Calculated properties

amorphous In-Ga-Zn oxide (In:Ga:Zn = 1:1:2), O atom (bonded to 1 In and 3 Zn at 1.97 to 2.14 Å), defect-free, quenched sample 6 by LAK on r²SCAN geometries (remark: such values missed their lab check; a learned potential made the glass; the sign means little, as η is near 1) → ¹⁷O quadrupole coupling constant (C_Q) 1.37 MHz
AlHCl2(ads) → AlHCl(ads) + Cl(ads) on the Mo(110) surface by r²SCAN+rVV10//rev-vdW-DF2 (remark: this method puts whole depositions too far uphill) → reaction energy for separately adsorbed reactants and products -0.72 eV
one Co atom on free-standing pristine monolayer 1H-TaS2, where it lands by rev-vdW-DF2 → QB(Co) 0.15 e, Hirshfeld spin moment of Co 0.87 μ_B, total magnetic moment 2.39 μ_B, shortest cobalt–sulfur distance 2.11 Å, shortest cobalt–tantalum distance 2.59 Å
vapor-phase RuI(CO) splitting into neutral RuI and CO fragments by B2GP-PLYP-D3(BJ)//ωB97X-D3(BJ) (remark: not checked against measurements; a ground state's spin is unsure) → dissociation energy at 0 K 1.95 eV
4H-SiC, nitrogen–oxygen complex (N(C)–O(C)), 4H polytype, charge +1, C1 symmetry, atom: the defect's N, with 3 Si as neighbours by PBEsol at r²SCAN's lattice → Einstein frequency along the stiffest axis (all other atoms fixed) 679 1/cm
gaseous InH2Et by PBE0-D3(BJ) → coordination bond length In-H, central atom to ligand 1.733 Å, coordination bond length In-C, central atom to ligand 2.166 Å, IAO atomic charge at the In centre 0.68 e, q_Bader(In), central atom 1.13 e
the gas-phase dissociation BHCl → BCl + H by B2GP-PLYP-D3(BJ)//ωB97X-D3(BJ) (remark: not checked against measurements) → dissociation energy at 0 K 2.77 eV
gas-phase dissociative electron attachment e⁻ + Co(CO)2(NO)(CNMe) → Co(CO)2(NO)⁻ + CNMe, CNMe: methyl isocyanide by PBE0-D3(BJ)//ωB97X-D3(BJ) (remark: not checked against measurements) → thermodynamic energy threshold E_thr at 0 K -0.16 eV
phosphosilicate glass with one P to eight Si (modelled as Si32P4O74), one CH4 molecule by transition-state theory on r²SCAN on r²SCAN+rVV10 geometries (remark: not checked against measurements; the glass is a bond-switching model; uncertain by an order of magnitude or more; a real film may be far more permeable; in some cells the gas only turns or shifts at the saddle, or counted from a lower form of the glass, or one of the path's saddles is unconfirmed, so the barrier may be too low) → log10 permeability in mol/(m s Pa) at 25 °C (dilute-gas limit, median of 5 cells) -42.9, log10 permeability in mol/(m s Pa) at 200 °C (dilute-gas limit, median of 5 cells) -32.8, log10 permeability in mol/(m s Pa) at 400 °C (dilute-gas limit, median of 5 cells) -27.6, log10 permeability in mol/(m s Pa) at 900 °C (dilute-gas limit, median of 5 cells) -22.2
sublimation 1/2 Zn2(C9H18NS2)4(s) → ZnC18H36N2S4(g) (C9H18NS2 has SMILES CCCCN(CCCC)C(=S)[S-]), molecular solid with P21/c symmetry, 4-formula-unit primitive cell, idealized ordered version of a disordered crystal by rev-vdW-DF2 (remark: this method missed its lab check on differences between like compounds; this functional's sublimation energies depend on the pseudopotentials) → static-lattice sublimation energy 193.7 kJ mol⁻¹, ΔH_subl at 298 K (est., static energy less 2RT) 188.7 kJ mol⁻¹
gas-phase reaction AlH2(vinyl) → AlH + C2H4 by ωB97M(2)//ωB97M-V (remark: not checked against measurements) → Δ‡H at 298 K (one step) 286.0 kJ mol⁻¹
clean (0001) surface of ruthenium versus AlN(0001) with 3/4 ML of NH2 and 1/4 ML of NH3 bound atop the surface Al atoms, initial uptake of tricarbonyl(trimethylenemethane)ruthenium after the inhibitor trimethoxy(propyl)silane (100 Pa; a full layer wherever it stays), partial pressure of the precursor: 10 Pa by transition-state theory on rev-vdW-DF2//r²SCAN+rVV10 (no better than guessing on published processes) (remark: this method missed its lab check on sticking probabilities; first steps on ideal surfaces, not a film's selectivity; this approach missed its lab check on selectivity; uptake on AlN may be too low; uptake on Ru(0001) may be too high) → log10(R_Ru(0001)/R_AlN) for uptake at 150 °C 10.6, log10(R_Ru(0001)/R_AlN) for uptake at 250 °C 8.3, log10(R_Ru(0001)/R_AlN) for uptake at 350 °C 6.8
RhSi (space group No. 62), freestanding [001]-oriented nanowire, 0.62 nm in diameter,, longitudinal transport at 300 K, one 14-atom Rh7Si7 unit per period by PBEsol + non-self-consistent spin-orbit coupling on rescaled r²SCAN geometries (remark: not checked against measurements) → G_ball (ΔEF = -0.2 eV) 0.614 G₀, G_ball (ΔEF = -0.1 eV) 1.03 G₀, G_ball (ΔEF = +0.1 eV) 1.34 G₀, G_ball (ΔEF = +0.2 eV) 1.30 G₀
the aqueous cleavage of the Si-Si bond of Si(NH2)3-SiH3 (a cluster model of silicon-rich nitride) by HF, 3 further explicit waters, etchant at 1 mol/L, associative path by ωB97M-V/SMD//B3LYP-D4 (remark: this method missed its lab check; probably overstates the barrier, as another protonated group would leave first) → gas-phase electronic contribution to the activation free energy at 25 °C 191.5 kJ mol⁻¹, implicit-solvent correction to the activation free energy at 25 °C -105.3 kJ mol⁻¹, zero-point vibrational energy (ZPVE) contribution to the Gibbs energy of activation at 25 °C -12.6 kJ mol⁻¹, thermal enthalpy part of the Gibbs energy barrier at 25 °C 4.9 kJ mol⁻¹, contribution of the entropy of activation to ΔG‡ at 25 °C (−TΔS‡) -14.6 kJ mol⁻¹
gaseous WCp2H2, name: bis(cyclopentadienyl)dihydridotungsten by PBE0-D3(BJ)//ωB97X-D3(BJ) (remark: not checked against measurements) → first vertical ionization energy 6.19 eV, adiabatic ionization energy (AIE) 6.05 eV
gas-phase dissociation GeMe2Br2 → GeMe2Br + Br by CCSD(T)//ωB97X-D3(BJ) (remark: not checked against measurements) → dissociation energy at 0 K 3.64 eV